At the PBEsol+DMFT level, VMo3Se6Te2 (P3m1) shows a largest lasting moment of a d shell in the paramagnet of 0.686 μB, a largest instantaneous moment of a d shell of 1.953 μB and a mass enhancement of the quasiparticles of 1.616.
At the PBE0@PBE level, InAl2Sb3 (No. 44) (sheared by +2.25% between the [010] and [100] axes) shows a calculated smallest direct gap of 1.952 eV.
At the MS0 level, an ultrathin sheet of TiSn3Se8 (+1.5% in-plane uniaxial strain perpendicular to the shortest lattice vector) shows an ionization potential of 5.99 eV.
At the PET-OMAD-S (machine-learned potential) level, In2AlP2As (P3m1) (-0.8% biaxial strain in the (0001) plane) shows an energy relative to the unstrained cell of 1.338 meV/atom and a mean in-plane stress, positive in tension of -1.103 GPa.
According to MS1, ZrPo (P63/mmc) (+1% uniaxial strain along [1-100]) has a density of states within about 0.2 eV of the Fermi level of 0.309 states/eV per atom, an energy relative to the unstrained cell of 0.594 meV/atom and a uniaxial stress, positive in tension of 0.835 GPa.
According to r2SCAN, Ag2InSeS2 (No. 9) has a volume of 24.9 Å³ per atom.
At the HSE06 level, Ni3Cu3Ga2 (No. 47) shows a volume of 11.7 Å³ per atom.
According to PBEsol, AuSbTe (C2/c) (remark: doubtful: it relaxed to a cell whose proportions differ from the given one's by over 8%) has a formation energy of -0.12 eV per atom.
According to SOGGA, Li2RaGeSe4 (No. 121) (-1.6% strain applied along the [100] axis) has a volume of 25.5 Å³ per atom.
At the PBEsol level, C6H28N6S6Si2 (No. 2) (remark: without LO-TO splitting) shows a highest zone-center phonon frequency of 3269 cm⁻¹.
According to vdW-DF-C09, Ru3Al4 (No. 166) (remark: doubtful: it includes the strain energy of another functional's geometry) has a formation energy of -0.42 eV per atom.
At the r2SCAN level, Sc3Sb2Te (No. 194) (+1% strain applied along the [1-100] axis) shows a volume of 25.7 Å³ per atom.
According to M08-HX, ScInTe3 (No. 36) (-3% strain applied along the [100] axis) has a calculated smallest direct gap of 3.674 eV.
According to SOGGA, TlPtBiO6 (No. 149) ((10-10) in-plane biaxial strain of -0.8%) has a volume of 13.0 Å³ per atom.
At the HSE06 level, Pb4SbAsBr2 (No. 119) ((001) in-plane biaxial strain of +4.5%) shows a calculated smallest direct gap of 0.411 eV.
At the TASK level, SrMgSCl2 (No. 10) shows a calculated band gap of 5.08 eV.